{"compound": "hydroxylated m-HfO2(-111) with terminal and bridging OH coverages of 2.3 and 2.3 nm⁻²", "system": "O atom (in C4H11O3Si; bonded to H and Si) of the adsorbed product of the step O-Si(OEt)3* + H2O → O-Si(OH)(OEt)2* + EtOH (earlier: Si(OEt)4 binds at O-H and loses OEt as EtOH), coverage 0.76 × 10¹⁴ cm⁻²", "method": "r2SCAN on r2SCAN+rVV10 geometries", "remark": "the product may have lower forms", "initial-state Bader charge of O (no core hole) [e]": -1.44, "O Bader charge (core-hole state, incl. hole charge) [e]": -0.84, "number of electrons gained by the adsorbate on core-hole formation from Bader analysis, which overestimates the charge transfer": 0.16}